Calculated properties

r²SCAN+rVV10 gives Ge6PbSe8 (space group R-3) a mean atomic volume of 26 Å³/atom.